First-principles data

Si32P4O74 model of phosphosilicate glass with one phosphorus atom per eight silicon atoms, one HCl molecule, guest in the most stable position of one cell, its centre 2.68 Å from the nearest atom of the empty glass, nearest guest–host pair H–O at 1.59 Å
functional: r²SCAN+rVV10
remark: not checked against measurements; the glass is a bond-switching model; for the intact gas, which may also react with the glass
binding energy of the dissolved species in the host (free gas as zero, negative if bound): -0.39 eV
zero-point energy (ZPE) contribution to the energy of solution: 0.06 eV

gaseous BiF2, name: bismuth difluoride
functional: ωB97M-V//ωB97X-D3(BJ)
remark: not checked against measurements
ionisation energy (vertical): 8.84 eV
adiabatic IP: 8.73 eV
electron affinity at the fixed neutral geometry: 1.59 eV

clean Mo(110) surface, C atom (bonded to 3 F and C) of intact adsorbed CF3COOH, coverage = 0.89/nm2
functional: r²SCAN ΔSCF on r²SCAN+rVV10 geometries
remark: not checked against measurements
chemical shift of the carbon 1s binding energy relative to C with 3 F and one C as neighbours in CF3COOH vapour after adding the work function of the surface without adsorbate: -2.86 eV
carbon 1s binding energy shift excluding final-state relaxation (measured from C with 3 F and one C as bonded neighbours in CF3COOH vapour, aligned to the vacuum level by adding the adsorbate-free work function): -0.47 eV
core-hole relaxation part of the work-function-corrected ΔEB(C 1s) w.r.t. C attached to 3 F and C in gas-phase CF3COOH (adsorbate-free surface's φ added): -2.39 eV

amorphous InGaZnO_x (In/Ga/Zn molar ratio 2/1/3), Zn atom (bonded to 4 O; 3.77 Å from the defect) at an O vacancy (charge 0; the missing O was bonded to 2 In, 1 Ga and 1 Zn; nearest metals In at 1.9 Å, In at 2.2 Å, Ga at 2.4 Å, Zn at 3.0 Å and Zn at 3.4 Å)
functional: LAK on r²SCAN geometries
remark: such values missed their lab check; a learned potential made the glass; includes a lasting rearrangement of the glass
electric quadrupole interaction constant C_Q(⁶⁷Zn): -33.3 MHz

the reaction Al(CH3)Cl2* → Al(CH3)Cl* + Cl* on Al/Ni-terminated NiAl(110)
functional: rev-vdW-DF2
remark: this method puts whole depositions too far uphill
reaction energy E_rxn, non-interacting separate adsorbates: 0.27 eV

a free-standing (10-10) film of 7 cation layers cut from α (corundum, R-3c) Ga2O3, indexed on a 5.0 × 5.0 × 13.4 Å cell, bare
functional: one-shot HSE06 on r²SCAN+rVV10 orbitals and geometries
remark: this method missed its lab check; the k-mesh can miss a band edge
E_vac − E_VBM(bulk) averaged over both surfaces: 8.72 eV

pyrite-type gold diantimonide, crystal structure from r2SCAN
functional: LAK + Boltzmann transport with a constant mean free path
remark: the same calculation in r2SCAN missed its lab check
ordinary low-field Hall coefficient RH at 295 K (negative for electrons): -1.08 ×10⁻¹⁰ m³/C

interstitially B-doped (101) twin boundary of C54-TiSi2, 2.49 solute atoms per nm², with a the shortest axis and c the longest
functional: PBEsol + Landauer transport
remark: the same calculation in r2SCAN missed its lab check on pure metals' clean boundaries; the solute hardly binds there; the solute's site lies off the boundary plane; may not be converged
excess specific resistance relative to the clean boundary: 0.657 fΩ m²
resistance-area product: 1.63 fΩ m²
average electron reflection coefficient: 51.1 %
G/A (Landauer): 0.3143 ×10¹⁵ S/m²

amorphous In-Ga-Zn oxide (In:Ga:Zn = 2:1:1), O atom (neighbours Zn at 1.97 Å (which has 5 O), In at 2.10 Å (5 O), In at 2.21 Å (5 O), In at 2.48 Å (5 O)), defect-free, quenched sample 4, 1 eV broadening, energy scale calibrated to ZnO's measured peak
functional: r²SCAN with half a core hole
remark: not checked against measurements; a learned potential made the glass
X-ray absorption cross-section σ at O K-edge peak 1 of 4: 0.99 Mb
O K-edge XANES peak height (absolute cross section, 2nd of 4 peaks): 1.00 Mb
O K-edge NEXAFS cross section at the 3rd of 4 maxima: 0.58 Mb
peak absorption cross section σ_peak at the oxygen K edge (4th peak out of 4): 0.69 Mb

zinc-blende aluminum phosphide (F-43m), Cl_P center, defects of charge +2 at 1 × 10²⁰ cm⁻³, no scattering by free electrons or holes
functional: PBEsol (partly with r²SCAN force constants) + T-matrix and Boltzmann transport
remark: the same calculation in r2SCAN missed its lab check on dopants that give free carriers; the defect's scattering is probably a little low
lattice thermal conductivity at 300 K with defect scattering from force-constant changes only: 43.5 W m⁻¹ K⁻¹

amorphous Si3N4 with 4.3×10¹⁴ cm⁻² NH2 and 4.3×10¹⁴ cm⁻² NH, reaction N-H* + MoO2Cl2 → N-MoO2Cl* + HCl at a full inhibitor layer of benzenethiol (bound by PhSH + NH2* → C6H5S* + NH3; 3.4 per nm²), supercell area 1.16 nm², p_gas = 10 Pa
functional: transition-state theory on rev-vdW-DF2//r²SCAN+rVV10
remark: not checked against measurements; its edge-sharing tetrahedra may be unusually reactive; one patch of a glass that a learned potential made; the slab has a lower form; with estimated vibrations
log10 of the site-normalized net reaction rate in s⁻¹ at 250 °C, with competing channels neglected: -9.1
log10 of the site-normalized net reaction rate in s⁻¹ at 400 °C, with competing channels neglected: -7.2
log10 of the site-normalized net reaction rate in s⁻¹ at 550 °C, with competing channels neglected: -6.0

F_i defect in amorphous In-Ga-Zn oxide, cation ratio In:Ga:Zn = 1:4:1, fluoride site at q = -1, bond lengths F–Ga 2.07 and 2.24 Å, F–In 2.35 Å, EF at the CBM, relative to ½F2
functional: DD-PBE0
remark: a learned potential made the glass; not checked against measurements; one site in one model
energy of formation for charge state -1: -3.55 eV

single Br-for-Nb substitution in the uppermost atomic plane of Nb(110), Br moves off-site on relaxation
functional: rev-vdW-DF2
remark: this method missed its lab check on pure metals; metastable, as the impurity lies lower away from the site
ΔE for host + HBr(g) → host with Br replacing one Nb + ½ H2(g) + Nb(s): -1.53 eV
solute segregation energy (zero at the corresponding site 4.6 Å deep, negative where this site is more stable): -2.94 eV

hydroxylated wurtzite ZnO(0001) (5.6 bridging OH nm⁻²), reaction O-H* + Zr(NMe2)4 → O-Zr(NMe2)3* + HNMe2 (first ligand exchange), 1.08 nm² supercell
functional: RPBE//r²SCAN+rVV10
remark: r2SCAN+rVV10 missed its lab check on barriers; other bonds change too; the polar slab has an unscreened field
energy barrier measured from the start of the path: 0.22 eV
apparent barrier referenced to separated reactants: -0.01 eV
reverse barrier from the adsorbed products: 0.78 eV
overall activation energy, largest rise from any state to a later one, with desorption included: 0.22 eV

gaseous In(C5Me5)Me⁺, singlet, cation of: methyl(pentamethylcyclopentadienyl)indium
functional: ωB97X-D3(BJ)
length of the shortest bond between central In and ligand C: 2.092 Å
max. central atom-ligand distance d(In-C): 2.348 Å
C-In-C5Me5 angle: 179 degrees

BuNH2 adsorbed on 4H-SiC(0001), with one OH on each top Si atom, adsorbed without dissociation, 1.02/nm²
functional: ωB97M-V//r²SCAN+rVV10
remark: not checked against measurements; an idealized termination
adsorption energy E_ads (negative = exothermic): -0.70 eV